low-density non-crystalline InGaZnO4 (mass density 4.75 g/cm³), O atom (bonded to 1 In and 2 Zn; 3.10 Å from the defect) at an O vacancy holding one H (charge -1; as H on metal; the missing O was bonded to 2 In and 1 Zn; nearest metals In at 1.4 Å, In at 2.4 Å, Zn at 2.6 Å, Ga at 3.1 Å and In at 3.7 Å) | DFT (r2SCAN) (remark: not checked against measurements; a learned potential made the glass; metals trap two of the electrons, and in HSE06 such forms are almost never as stable as charge +1; without the cell's charged background, about 0.2 eV higher per unit of positive charge; with the core hole its sign may differ) | O 1s binding energy shift without final-state effects, relative to the O average in the defect-free film: -1.15 eV | change in the atom's initial-state O 1s binding energy on introducing the defect: -0.47 eV